PBEsol predicts that Na2CrN2 (space group Ibam) (remark: the magnetic order is undecided) has a magnetization M of 0.08 Bohr magnetons per atom. r²SCAN gives calcium molybdenum oxide (Ca3MoO5) (space group P21) a magnetization M of 0.00 Bohr magnetons per atom. r²SCAN+rVV10 gives O7SbTa2 (space group Cc) a magnetization M of 0.00 Bohr magnetons per atom. r²SCAN predicts that bismuth vanadium oxide (BiV2O6) (space group P21/m) has a magnetization M of 0.11 Bohr magnetons per atom. r²SCAN+rVV10 predicts that SSc3Se3 (space group C2/m) has a magnetization M of 0.00 Bohr magnetons per atom. r²SCAN+U gives Cr2O6Sb (space group P42/mnm) a magnetization M of 0.56 Bohr magnetons per atom. r²SCAN+rVV10 predicts that magnesium chromium arsenide (MgCr2As2) (space group P42/nmc) has a magnetization M of 0.00 Bohr magnetons per atom. r²SCAN+U predicts that Fe2Ge4HKO12 (space group P-1) has a magnetization M of 0.00 Bohr magnetons per atom. r²SCAN+rVV10 gives scandium chromium tantalum oxide (ScCrTaO7) (space group C2) a magnetization M of 0.00 Bohr magnetons per atom. r²SCAN predicts that AgPtAuO2 (space group P2/m) (remark: the magnetic order is undecided) has a magnetization M of 0.04 Bohr magnetons per atom. r²SCAN gives zirconium tantalum carbide (ZrTa2C2) (space group R3m) a magnetization M of 0.00 Bohr magnetons per atom. r²SCAN gives zinc-blende BeTe a magnetization M of 0.00 Bohr magnetons per atom. r²SCAN+rVV10 gives bismuth copper oxide (BiCu3O4) (space group P21/c) a magnetization M of 0.00 Bohr magnetons per atom. r²SCAN predicts that B12Fe5N12S3Se2 (space group P1) has a magnetization M of 0.00 Bohr magnetons per atom. r²SCAN predicts that alpha-O5Ti3 has a magnetization M of 0.25 Bohr magnetons per atom. r²SCAN predicts that intermetallic La3Th4Ga3 (space group P-1) has a magnetization M of 0.01 Bohr magnetons per atom. HSE06+D3 gives BN (space group P63/mmc) a magnetization M of 0.00 Bohr magnetons per atom. r²SCAN+rVV10 predicts that niobium phosphide (NbP) (space group P63/mmc) has a magnetization M of 0.00 Bohr magnetons per atom. r²SCAN predicts that copper molybdenum oxide (Cu4MoO5) (space group P21) has a magnetization M of 0.00 Bohr magnetons per atom. r²SCAN gives yttrium titanium nitride (YTi3N5) (space group P-1) a magnetization M of 0.00 Bohr magnetons per atom. r²SCAN predicts that lanthanum copper indium oxide (LaCu2InO5) (space group I4/mcm) has a magnetization M of 0.00 Bohr magnetons per atom. r²SCAN gives intermetallic W3Co2Al (space group P-1) (remark: the magnetic order is undecided) a magnetization M of 0.36 Bohr magnetons per atom. r²SCAN+U gives Fe2Ni3O9Te (space group P3c1) a magnetization M of 0.13 Bohr magnetons per atom. r²SCAN predicts that AgF6P (space group Fm-3m) has a magnetization M of 0.00 Bohr magnetons per atom.